Formula  Space group  Functional  Formation energy [eV per atom]
La4PBr5  C2/m, #12  r2SCAN+rVV10  -2.00
Sc4C2Bi  R-3m  r2SCAN  -0.67
Y2MgPt4Ga3  P-4m2  r2SCAN  -1.03
NaAg2ZnF6  P2_1/c, #14  r2SCAN  -1.99
MnAg3Zn4  P4/mmm, #123  r2SCAN  -0.04
CrTi6O12  P-1, #2  r2SCAN+U  -3.11
Heusler Pd2HfSn  Fm-3m  r2SCAN  -0.71
MnNi5Zn2  I4/mmm  r2SCAN  -0.19
Sr3Au3In8  C2/m, #12  r2SCAN  -0.54
RbPbAs  P6_3mc, #186  r2SCAN+rVV10  -0.45
YNi2Al2  P4/nmm, #129  r2SCAN  -0.58
SrIrIn6  P4/mmm, #123  r2SCAN  -0.37